{"formula": "La3Ni2Ru4 intermetallic", "sg": "No. 2", "xc": "r2SCAN", "Ru–Ru nearest-neighbor distance [Å]": 2.51, "minimum Ni–Ru interatomic distance [Å]": 2.66, "minimum La–Ni interatomic distance [Å]": 2.99}
{"formula": "Ra2Mg(BO3)2", "sg": "R-3m", "xc": "r2SCAN", "volume [Å^3/atom]": 13.2}
{"formula": "La3Au2Zn", "sg": "P4/mmm", "xc": "r2SCAN", "L*": 84, "color coordinate a*": -7, "CIELAB yellow-blue coordinate b*": 8, "C*ab": 10}
{"formula": "NdPt4In intermetallic", "sg": "No. 216", "xc": "r2SCAN", "average Bader charge of Nd [e]": 1.70, "average Bader charge of Pt [e]": -0.60, "average Bader charge of In [e]": 0.68}
{"formula": "As2Pd8Si", "sg": "No. 12", "xc": "r2SCAN", "shear modulus μ [GPa]": 28.7, "modulus of elasticity [GPa]": 81.3, "Poisson's ratio": 0.42, "density [g/cm³]": 10.3, "B [GPa]": 162, "universal anisotropy factor AU": 1.4}
{"formula": "Co2RhIr2 intermetallic", "sg": "No. 164", "xc": "r2SCAN", "magnetization M [Bohr magnetons per atom]": 0.79}
{"formula": "As4Co2Hf2Pd2Zr", "sg": "No. 6", "xc": "r2SCAN", "volume [Å^3/atom]": 16.9}
{"formula": "Pd5Cu4Al intermetallic", "sg": "No. 123", "xc": "r2SCAN", "unscreened free-carrier plasma energy ħω_p [eV]": 5.12, "smallest principal Drude plasma energy ħω_p [eV]": 4.99, "Q_LSP (−ε′/ε″) at 633 nm": 0.58, "absorptance averaged over the solar spectrum in the opaque limit [%]": 35, "daylight transmittance of a 10 nm film [%]": 28, "width of the hyperbolic region [eV]": 0.00}